Calculated properties

compound & space group & case & functional & remark & result \\
\hline
VPtSe3Te & Pm & sheet, 1 layer & DFT-LDA & doubtful & work function Φ 5.0 eV \\
Ba6SiGeO2 & I-42m & - & r2SCAN meta-GGA & doubtful: the cell and its end members may not have kept one structure & enthalpy of mixing ΔH$_{mix}$ from the I4/mcm end members Ba$_3$GeO and Ba$_3$SiO 0.009 meV per atom \\
RhCa$_2$F$_8$ & C2/m, #12 & - & SevenNet-l3i5 (machine-learned potential) & without LO-TO splitting & top zone-centre optical mode 609 cm⁻¹ \\
Ni$_5$Rh$_4$ & - & (100) slab, about 8 Å thick ({110} on the underlying cubic axes), with Co for the outermost Ni & HSE06 hybrid DFT & - & calculated band gap E$_g$ 0.0 eV \\
Mo$_4$V & C2/m, #12 & (010)-oriented surface, 4.4 Å film & rMS-RPBEl & doubtful: it includes the strain energy of another functional's geometry & surface formation energy 2.9 J/m² \\
Al$_3$GaPAs$_3$ & Pmm2, #25 & In$_{\mathrm{Ga}}$, 1 in 4 & PBEsol0 & - & calculated widest band gap in the vicinity of the Fermi level 2.594 eV; calculated energy gap between occupied and unoccupied states 2.594 eV \\
Al$_4$Cu$_2$Ti$_3$ & C2/m, #12 & (001)-oriented surface, 6.8 Å film & DFT-LDA & doubtful: it includes the strain energy of another functional's geometry & surface formation energy 1.9 J/m² \\
PtZrHfTe$_6$ & P3m1, #156 & Vac$_{\mathrm{Te}}$ (q = 0) (site 4 of 6), 36-atom cell, from the pure elements & r2SCAN+D3(BJ) & - & defect formation energy 1.9 eV \\
Mg3AuAg2 & P4/mmm & - & HSE06 hybrid DFT & doubtful: it includes the strain energy of another functional's geometry & formation energy from the elements -0.4 eV per atom \\
ZnAgMgSr & R3m, #160 & (11$\bar{2}$0)-oriented surface, 4.7 Å film & BEEF-vdW & - & density of electronic states g(E) within roughly 0.2 eV on either side of the Fermi level 0.775 states/eV per atom \\
NiY$_2$Mg & P4/mmm, #123 & - & HSE06 hybrid DFT & - & bulk modulus K 53 GPa \\
chalcopyrite MgGeAs$_2$ & - & Si$_{\mathrm{Ge}}$, 1 in 8 & PBEsol+D3(BJ) & - & calculated widest band gap in the vicinity of the Fermi level 0.798 eV; calculated energy gap between occupied and unoccupied states 0.798 eV \\
ZrSc$_3$ & C2/m, #12 & N$_{\mathrm{i}}$ (q = 0), 32-atom cell & r2SCAN meta-GGA & - & density of electronic states g(E) within roughly 0.4 eV on either side of the Fermi level 1.414 states/eV per atom \\
AgFrF$_5$ & C2/m, #12 & - & DFT (PBEsol) & - & density of electronic states g(E) within roughly 0.2 eV on either side of the Fermi level 0.078 states/eV per atom; Voigt–Reuss–Hill shear modulus 8.02 GPa; Young's modulus (Voigt–Reuss–Hill average) 21.31 GPa; Voigt-Reuss-Hill Poisson ratio ν$_{VRH}$ 0.328; polycrystalline longitudinal sound velocity 2.402 km/s; transverse acoustic velocity v$_T$ in polycrystalline form 1.215 km/s \\
Ti$_2$TaO$_6$ & P4$_2$/mnm, #136 & (001)-oriented surface, 13.4 Å film & r2SCAN meta-GGA & - & surface formation energy 1.3 J/m² \\
Mg2Cd4SeTe5 & Pmm2 & neutral Te vacancy (site 3 of 5), 24-atom cell & r2SCAN meta-GGA & - & calculated widest band gap in the vicinity of the Fermi level 1.353 eV; calculated energy gap between occupied and unoccupied states 1.353 eV \\
NbTaTi$_3$ & C2/m, #12 & - & SevenNet-l3i5 (machine-learned potential) & - & bulk modulus K 130 GPa \\
TiTe$_2$ & R$\bar{3}$m, #166 & 2D sheet, 2 layers & HSE06+D3(BJ) & - & density of electronic states g(E) within roughly 0.2 eV on either side of the Fermi level 0.298 states/eV per atom \\
YZnSn & P63/mmc & Lu substituting for Y (next to 6 Zn), 1 in 12 & SevenNet-0 (machine-learned potential) & - & energy of substitution 0.3 eV \\
SnInPd$_4$Ca$_2$ & P$\bar{3}$m1, #164 & (10$\bar{1}$0)-oriented surface, 7.9 Å film & AM05 & - & work function Φ 3.0 eV \\
Al$_4$Ca$_5$ & C2/m, #12 & Cd$_{\mathrm{Al}}$ (next to 1 Al), 1 in 16 & HSE06 hybrid DFT & - & energy of substitution -0.1 eV \\
Sc2HfIr9 & P4/mmm & Cu substituting for Ir (site 1 of 4), 1 in 18 & HSE06 hybrid DFT & doubtful: it includes the strain energy of another functional's geometry & energy of substitution 0.9 eV \\
AlTi$_5$Sb$_2$ & I4/mcm, #140 & (101)-oriented surface, 4.6 Å film & r2SCAN meta-GGA & - & density of electronic states g(E) within roughly 0.2 eV on either side of the Fermi level 1.339 states/eV per atom \\
Ca2 Ge1 Rh1 Sn1(010) surface & No. 12 & 8.8 Å film & HSEsol & - & calculated band gap E$_g$ 0.0 eV \\
VCu$_3$Se$_4$ & P$\bar{4}$3m, #215 & H$_{\mathrm{i}}$ (q = 0), 32-atom cell & DFT-LDA & - & net spin magnetization integrated over the cell 0.998 Bohr magnetons; largest local spin magnetic moment μ$_{spin}$ 0.639 Bohr magnetons \\
OsTe2 & - & (010) film, about 13 Å thick, with Se for the outermost Te & HSE12+SOC & - & ionization potential 5.3 eV \\
Na$_6$H$_2$ClF$_3$ & Cm, #8 & - & HSE06 hybrid DFT & - & calculated band gap E$_g$ 4.7 eV \\
Mg2Rh3Si & Cmmm & (010) surface, 6.3 Å film & HSE06 hybrid DFT & - & work function Φ 4.4 eV \\
Hf$_2$GeN & P6$_3$/mmc, #194 & O$_{\mathrm{N}}$, 1 in 8 & vdW-DF3-opt2 & - & density of electronic states g(E) within roughly 0.4 eV on either side of the Fermi level 0.421 states/eV per atom \\
Hf$_3$O & P6$_3$22, #182 & (11$\bar{2}$0)-oriented surface, 13.8 Å film & HISS & - & density of electronic states g(E) within roughly 0.2 eV on either side of the Fermi level 0.452 states/eV per atom \\
La2Pt3NiSi4 & P-4m2 & neutral Pt-on-La antisite, 30-atom cell, from the pure elements & PET-OMAD-S (machine-learned potential) & - & defect formation energy 3.3 eV \\
Mn2FeAl3 & P4/mmm & - & HLE17 & - & net spin moment 1.4 Bohr magnetons per atom \\